First-principles data

Crystal & Symmetry & System & Theory & Substitution energy E$_{sub}$ [eV] \\
\hline
Cu$_2$TlTe$_2$ & I4/mmm & Ag$_\text{Cu}$ center, 1 in 10 & MACE-MPA-0 (machine-learned potential) & 0.14 \\